First-principles data

1. orthorhombic PdAg$_4$ (Immm): r²SCAN calculated band gap 0.00 eV
2. CdHgOTe (P-4), 2 + 2 superlattice: HSE calculated band gap 0.00 eV
3. CoNi (P4/mmm), 3 + 3 superlattice: GGA-PBEsol calculated band gap 0.00 eV
4. Sc4BC (Imma), 1 + 1 superlattice: AM05 calculated band gap 0.00 eV